Computed values

We ran HSE06 on neutral scandium on the yttrium site (Sc(Y)) in tetragonal YScInAl (P4mm) (simulation box of 32 atoms) and found that its mean density of states in a window of roughly ±0.4 eV centred on EF is 0.457 states/eV per atom.
We ran DD-r2SCANH on substitutional iron on the germanium site (Fe(Ge)) in monoclinic Sr2GeO4 (strontium orthogermanate) (P21/c) (site fraction 1/4) (remark: doubtful) and found that its computed largest Eg near the Fermi energy is 3.200 eV.